HSE06+D3(BJ) gives Te at the Se position (Te_Se) in ordered ZrS1.5Se0.5 [No. 12] (substituted fraction x = 1/6) a calculated widest gap near the Fermi level of 0.848 eV and a calculated gap between filled and empty levels of 0.848 eV.
DSH gives Cl at the Br position (Cl_Br) (5-fold site) in MnLi2Br4 [No. 65] (substituted fraction x = 1/16) a calculated widest gap near the Fermi level of 6.367 eV, a calculated gap between filled and empty levels of 6.367 eV, a net spin moment of the cell of 20 μB and a largest spin moment on one atom of 4.750 μB.
r2SCAN+rVV10 predicts that MnSrF5 [No. 15] (remark: not the ground state) has a calculated widest gap near the Fermi level of 1.255 eV and a calculated gap between filled and empty levels of 0.850 eV.
DFT-HSE06 gives Si substituting for Bi (site 2 of 2) in LaScBi2O6 [R3] (1 in 6) (remark: doubtful: the cells may differ in a second way, such as a distortion that only some of them made, so their differences needn't come from the stated change) a calculated widest gap near the Fermi level of 1.710 eV and a calculated gap between filled and empty levels of 0.000 eV.
OFR2 gives a neutral O vacancy (V_O) (site 4 of 8) in Al10MgO16 [No. 160] (supercell of 27 atoms) a calculated widest gap near the Fermi level of 2.741 eV and a calculated gap between filled and empty levels of 2.741 eV.
DFT-HSE06 predicts that Zn at the Al position (Zn_Al) (site 1 of 3) in Al3Ga3P5Sb [No. 156] (substituted fraction x = 1/9) has a calculated widest gap near the Fermi level of 0.452 eV and a calculated gap between filled and empty levels of 0.000 eV.
rVV10 predicts that a neutral Te vacancy (site 3 of 9) in Bi2Sb4Te9 [P3m1] (45-atom cell) has a calculated widest gap near the Fermi level of 0.255 eV and a calculated gap between filled and empty levels of 0.255 eV.
DFT-HSE06 predicts that Ca at the La position (Ca_La) in orthorhombic perovskite InLaO3 (substituted fraction x = 1/8) has a calculated widest gap near the Fermi level of 4.134 eV and a calculated gap between filled and empty levels of 0.000 eV.